Computed values

crystal; space group; system; functional; remark; result
Al4CS2O2; Cmc21; -; GGA-PBEsol; -; "average high-frequency dielectric constant 4.472; direction-averaged n(0) 2.115"
Rb2ZrBr5I; I4mm, tetragonal; -; GGA-PBEsol; -; "average high-frequency dielectric constant 3.827; direction-averaged n(0) 1.956; double refraction (n_e − n_o) 0.045"
LuTeH; P-6m2, hexagonal; -; GGA-PBEsol; -; "average high-frequency dielectric constant 11.88; direction-averaged n(0) 3.446"
Ag2Au2SnPbO4; C2; -; GGA-PBEsol; doubtful; "average high-frequency dielectric constant 9.703; direction-averaged n(0) 3.115"
KAuICl; Cm, monoclinic; -; r²SCAN; -; "average high-frequency dielectric constant 2.567; direction-averaged n(0) 1.602"
Li2ScYSe4; P2/m; -; GGA-PBEsol; doubtful; "average high-frequency dielectric constant 7.808; direction-averaged n(0) 2.794"
NaLiZnSe2; P3m1, trigonal; -; GGA-PBEsol; doubtful; "average high-frequency dielectric constant 5.816; direction-averaged n(0) 2.412"
CsRbZnTe; I-4m2, tetragonal; -; r²SCAN; -; "average high-frequency dielectric constant 5.751; direction-averaged n(0) 2.398; double refraction (n_e − n_o) 0.000"
Rb4HCl3; Cmmm, orthorhombic; -; r²SCAN+D3(BJ)-ATM; -; "average high-frequency dielectric constant 2.320; direction-averaged n(0) 1.523"
Cs2AgTaSe4; Fddd; -; GGA-PBEsol; -; "average high-frequency dielectric constant 4.579; direction-averaged n(0) 2.140"
BAl3P3As; Pmm2; -; GGA-PBEsol; doubtful; "average high-frequency dielectric constant 9.838; direction-averaged n(0) 3.137"
Lu2C3N6; R-3c, rhombohedral; +1.6% [1-100] uniaxial strain; SG4; -; "average high-frequency dielectric constant 3.856; direction-averaged n(0) 1.964"
Zn2Hg2SeS3; P1, triclinic; -; GGA-PBEsol; doubtful; "average high-frequency dielectric constant 8.553; direction-averaged n(0) 2.925"
LiO2Cl; C2/c, monoclinic; -; GAM; -; "average high-frequency dielectric constant 3.097; direction-averaged n(0) 1.760"
BeHgGeSe4; I-4, tetragonal; -; GGA-PBEsol; doubtful; "average high-frequency dielectric constant 9.936; direction-averaged n(0) 3.152"
Y2Ag2Se3S; Cm, monoclinic; under an applied pressure of 8 GPa; r²SCAN+D3(BJ); -; "average high-frequency dielectric constant 7.912; direction-averaged n(0) 2.813"